Computed values

- H-terminated Si(111) (one H per surface Si atom), etch step (*Si)3Si• + C2F6(g) → (*Si)3SiF + CF3(CF2)(g) (the dangling bond taking F from C2F6), 1.15 nm² slab model: r2SCAN+rVV10 change in the cell's outward dipole (at the transition state, from the surface before the step) 0.10 e Å, Hirshfeld charge of the reacting Si atom (at the transition state) 0.07 e, Hirshfeld charge of the reacting F atom (at the transition state) -0.16 e, Hirshfeld charge of the reacting C atom (at the transition state) 0.23 e, change in the cell's outward dipole (after the step, with any gaseous product gone, from the surface before the step) -0.12 e Å
- α-quartz SiO2(10-10) surface with 7.6 vicinal Si-OH groups per nm², etch step (*O)SiF3 + HF(g) + HF(g) → *OH + HF(g) + SiF4(g) (HF breaking the last Si-O back bond, with a second HF as the proton's relay; once the site has reacted with 2 HF), 1.31 nm² slab model: r2SCAN+rVV10 change in the cell's outward dipole (after the step, with any gaseous product gone, from the surface before the step) 0.03 e Å